* TiWRh₂ in No. 123: revPBE calculated band gap 0.00 eV